NiPd (P4/mmm), P4/mmm order with 22% unlike pairs by MACE-MPA-0 (machine-learned potential) → volume per atom 13.3 Å^3/atom
LuScSi2O7 (C2, monoclinic), external pressure of 2 GPa by GGA-PBEsol → volume per atom 11.9 Å^3/atom